Calculated properties

Calculations on Pb4V3O10 in I4/mmm with SevenNet-0 (machine-learned potential) yield a volume of 13.3 Å³ per atom. Calculations on CoCu3Ni3 in Imm2 with PET-OMat-S (machine-learned potential) yield a volume of 11.2 Å³ per atom.